Computed values

crystal & symmetry & case & method & remark & Q (V_Pd mechanism, equilibrium, Pd-rich, from the most stable site) [eV] & activation energy for Pd-vacancy-mediated diffusion at equilibrium under Si-rich conditions, referenced to the most stable site [eV] \\
\hline
Pd2Si & P-62m & Be impurity, chemical potentials bounded by the elemental phases or spontaneous vacancy formation, competing compounds not considered & RPBE on r²SCAN geometries & the same calculation in r2SCAN missed its lab check; this route is in doubt & 4.54 & 1.38 \\